Computed values

a-InGaZnO₄ at a low density of 4.75 g/cm³, O atom (bonded to 2 In and 1 Ga; 3.20 Å from the defect) at an O vacancy (charge 0; the missing O was bonded to 2 In and 1 Zn; nearest metals Zn at 1.6 Å, In at 1.9 Å, In at 2.5 Å, Ga at 3.0 Å and Ga at 3.5 Å)
functional: r2SCAN
remark: such values missed their lab check; a learned potential made the glass
oxygen-17 quadrupolar coupling C_Q: 5.39 MHz
electric field gradient asymmetry parameter: 0.33